Computed values

We ran r²SCAN on B on Ge's site next to Sb on Ge's site in diamond-cubic Ge (Fd-3m) (at the measured lattice, charge 0) (remark: such values missed their lab check; one k-point can split like atoms by about 0.3 eV) and found that its initial-state Ge 2p core-level binding-energy shift relative to the perfect crystal, averaged over 3 atoms 2.7 Å from the defect center is -0.05 eV, its initial-state Ge 2p core-level binding-energy shift relative to the perfect crystal, averaged over 3 atoms 3.3 Å from the defect center is 0.22 eV, its initial-state Ge 2p core-level binding-energy shift relative to the perfect crystal, averaged over 5 atoms 4.1 Å from the defect center is -0.01 eV, its initial-state Ge 2p core-level binding-energy shift relative to the perfect crystal, averaged over 3 atoms 4.8 Å from the defect center is -0.07 eV, its initial-state Ge 2p core-level binding-energy shift relative to the perfect crystal, averaged over 3 atoms 5.2 Å from the defect center is 0.09 eV and its initial-state Ge 2p core-level binding-energy shift relative to the perfect crystal, averaged over 2 atoms 5.6 Å from the defect center is -0.08 eV.